Calculated properties

| formula | symmetry | case | method | result |
|---|---|---|---|---|
| WMoN2 | P-3m1 | - | PBE | average volume per atom 10 Å³ per atom |
| trigonal Mg3Sb2 | - | -3% biaxial (10-10) strain at constant perpendicular cell length | PBEsol | strain energy 16.06 meV atom⁻¹; mean in-plane stress (negative in compression) -3.526 GPa |